DFT results

hexagonal BN, complex of aluminum substituting for boron and boron on the nitrogen site, at the measured lattice, charge +3, spin 1/2, about Cs symmetry, nucleus: N with 3 B at 1.43 to 1.49 Å, 3.17 Å from the atom with the most spin, mean of 2 alike | HSE06 | principal component of A(¹⁴N) with the smallest absolute value: 0.06 MHz | nitrogen-14 hyperfine interaction tensor eigenvalue with the middle absolute value: -0.15 MHz | principal ¹⁴N hyperfine coupling constant of largest magnitude: 4.13 MHz | core-polarization contribution to the ¹⁴N isotropic hyperfine coupling constant: -1.30 MHz
wurtzite AlN (P63mc), W on Al's site, charge +2, spin 1/2, about Cs symmetry, nucleus: N with 1 W at 1.96 Å and 3 Al at 1.96 Å, 1.96 Å from the atom with the most spin | HSE06 | principal component of A(¹⁴N) with the smallest absolute value: 4.18 MHz | nitrogen-14 hyperfine interaction tensor eigenvalue with the middle absolute value: -5.64 MHz | principal ¹⁴N hyperfine coupling constant of largest magnitude: -5.99 MHz | core-polarization contribution to the ¹⁴N isotropic hyperfine coupling constant: -1.86 MHz